| formula | symmetry | case | functional | result |
|---|---|---|---|---|
| Br6 Sn1 Zn1 | R-3 | - | PET-MAD-S 1.6+D3(BJ) (machine-learned potential) | lowest optical-branch frequency at the BZ center (negative for an imaginary mode) 40.44 1/cm |
| AgZnAsO4 | I-4 | - | GGA-PBEsol | lowest optical-branch frequency at the BZ center (negative for an imaginary mode) 45.00 1/cm; average ε_∞ 3.949; mean long-wavelength refractive index 1.987; birefringence (n_e − n_o) -0.096 |
| orthorhombic Sb2Se3 | Pnma | uniaxially strained by +1% along [001] | rVV10 | lowest optical-branch frequency at the BZ center (negative for an imaginary mode) 13.07 1/cm |
| Ge5SSe2Te2 | R3m | - | PET-OMAD-S (machine-learned potential) | lowest optical-branch frequency at the BZ center (negative for an imaginary mode) 41.96 1/cm; average κ_L at 300 K 1.087 W m⁻¹ K⁻¹; κ_L (⊥ c, 300 K) 1.167 W m⁻¹ K⁻¹; c-axis κ_lat at 300 K 0.927 W m⁻¹ K⁻¹; average lattice thermal conductivity of the isotopically pure crystal at 300 K 1.091 W m⁻¹ K⁻¹ |
| Hg2MgZn3S6 | Cm | +4.5% shear strain between [001] and [010] | GGA-PBEsol | lowest optical-branch frequency at the BZ center (negative for an imaginary mode) 20.33 1/cm |
| Al4 In2 N5 P1 | P3m1 | - | PET-OMat-S (machine-learned potential) | lowest optical-branch frequency at the BZ center (negative for an imaginary mode) 50.66 1/cm |
| GaInAsSb | P3m1 | - | PET-MAD-S 1.6 (machine-learned potential) | lowest optical-branch frequency at the BZ center (negative for an imaginary mode) 26.46 1/cm |
| layered LiMoO2 | R-3m | at p = 2 GPa | r2SCAN meta-GGA | lowest optical-branch frequency at the BZ center (negative for an imaginary mode) 276.6 1/cm |
| Al1 In6 Sb7 | R3m | - | PET-OMat-S (machine-learned potential) | lowest optical-branch frequency at the BZ center (negative for an imaginary mode) 18.99 1/cm; average κ_L at 300 K 7.566 W m⁻¹ K⁻¹; κ_L (⊥ c, 300 K) 8.034 W m⁻¹ K⁻¹; c-axis κ_lat at 300 K 6.629 W m⁻¹ K⁻¹; average lattice thermal conductivity of the isotopically pure crystal at 300 K 7.602 W m⁻¹ K⁻¹ |
| Ba1 Cu2 In1 Sn1 | I-4m2 | - | GGA-PBEsol | lowest optical-branch frequency at the BZ center (negative for an imaginary mode) 84.08 1/cm; phonon-limited in-plane resistivity ρ_ab at 300 K 17.32 uOhm cm; c-axis ρ_e-ph at 300 K 39.09 uOhm cm; total EPC strength λ 0.467; electronic mean free path at T = 300 K 6.701 nm |
| Cu1 Ga1 Hg2 S1 Te3 | Cm | biaxial ε_∥ = +1.2%, (001) plane | PET-OMAD-S+D3(BJ) (machine-learned potential) | lowest optical-branch frequency at the BZ center (negative for an imaginary mode) 28.47 1/cm |
| As4 B1 Ga3 | P-4m2 | - | GGA-PBEsol | lowest optical-branch frequency at the BZ center (negative for an imaginary mode) 63.05 1/cm |